HSE predicts that La$_{5}$O$_{36}$Rb$_{18}$Sb$_{12}$Ti [Cm, #8] (remark: the magnetic order is undecided) has a total magnetic moment per atom of 0.01 μB per atom.
HSE gives layered perovskite LaLiO$_{4}$Ti a total magnetic moment per atom of 0.00 μB per atom.
r²SCAN predicts that La$_{3}$Si$_{3}$Zn [Imm2, #44] has a total magnetic moment per atom of 0.00 μB per atom.
r²SCAN predicts that Mg4Al6O13 [I-43m] has a total magnetic moment per atom of 0.00 μB per atom.
r²SCAN gives BaZn [Pm$\bar{3}$m, #221] a total magnetic moment per atom of 0.00 μB per atom.
r²SCANh gives Ca$_{8}$O$_{40}$Ti$_{15}$Zr [Cm, #8] a total magnetic moment per atom of 0.00 μB per atom.
r²SCAN+rVV10 predicts that Al4SnO7 [C2/c] has a total magnetic moment per atom of 0.00 μB per atom.
r²SCAN+U gives MgO$_{8}$V$_{4}$ [P$\bar{1}$, #2] (remark: the magnetic order is undecided) a total magnetic moment per atom of 0.00 μB per atom.
r²SCAN predicts that CuF [Fm-3m] (remark: the magnetic order is undecided) has a total magnetic moment per atom of 0.03 μB per atom.
r²SCAN gives Ba$_{5}$O$_{96}$SnTa$_{36}$ [C2, #5] a total magnetic moment per atom of 0.00 μB per atom.
r²SCAN gives K$_{4}$O$_{4}$Re [C2/m, #12] a total magnetic moment per atom of 0.00 μB per atom.
r²SCAN+rVV10 predicts that BaTe$_{3}$Zr [Pnma, #62] has a total magnetic moment per atom of 0.00 μB per atom.
r²SCAN+rVV10 predicts that Ag$_{8}$Cd$_{3}$CuS$_{4}$Se$_{12}$Sn$_{4}$ [Cm, #8] has a total magnetic moment per atom of 0.00 μB per atom.
r²SCAN predicts that antifluorite ORb$_{2}$ has a total magnetic moment per atom of 0.00 μB per atom.
r²SCAN predicts that Ge$_{2}$Ir$_{3}$La [Imma, #74] has a total magnetic moment per atom of 0.00 μB per atom.
r²SCANh gives tetragonal Ag2MgSiTe4 [I-42m] a total magnetic moment per atom of 0.00 μB per atom.
r²SCAN+rVV10 gives Ag2TeF6 [P42/mnm] a total magnetic moment per atom of 0.00 μB per atom.
r²SCAN+rVV10 predicts that clinopyroxene GeMgO$_{3}$ [C2/c, #15] has a total magnetic moment per atom of 0.00 μB per atom.
r²SCAN gives C$_{2}$Ta$_{3}$ [R$\bar{3}$m, #166] a total magnetic moment per atom of 0.00 μB per atom.
r²SCAN+rVV10 predicts that O$_{7}$Pb$_{3}$Ti$_{2}$ [I4/mmm, #139] has a total magnetic moment per atom of 0.00 μB per atom.
r²SCAN predicts that ordered W$_{0.8}$Mo$_{0.2}$ [I4/m, #87] has a total magnetic moment per atom of 0.00 μB per atom.
HSE predicts that O$_{6}$SrTeZr [P312, #149] has a total magnetic moment per atom of 0.00 μB per atom.
r²SCAN gives CdCu$_{2}$Pr$_{2}$ [C2/m, #12] (remark: 4f moments left out) a total magnetic moment per atom of 0.00 μB per atom.
r²SCAN+U gives NaCa4Ti4NbSi5O25 [P1] a total magnetic moment per atom of 0.00 μB per atom.
r²SCAN+rVV10 predicts that B [Pnnm] has a total magnetic moment per atom of 0.00 μB per atom.
r²SCAN predicts that MoAlGe [Fdd2] has a total magnetic moment per atom of 0.00 μB per atom.
r²SCAN predicts that O$_{8}$Sb$_{2}$Sr$_{3}$ [R$\bar{3}$m, #166] has a total magnetic moment per atom of 0.00 μB per atom.
r²SCAN+rVV10 gives Cl$_{4}$Cs$_{6}$Se [R$\bar{3}$c, #167] a total magnetic moment per atom of 0.00 μB per atom.
r²SCAN predicts that CTi$_{2}$ [P4$_{2}$/mnm, #136] has a total magnetic moment per atom of 0.00 μB per atom.
HSE predicts that CaGaO(BO3) [Ccc2] has a total magnetic moment per atom of 0.00 μB per atom.
r²SCAN+U predicts that Ca$_{8}$Cr$_{7}$F$_{40}$Ho [P$\bar{1}$, #2] (remark: 4f moments left out; the magnetic order is undecided) has a total magnetic moment per atom of 0.05 μB per atom.
GGA-PBEsol gives CTa$_{3}$ [R$\bar{3}$m, #166] a total magnetic moment per atom of 0.00 μB per atom.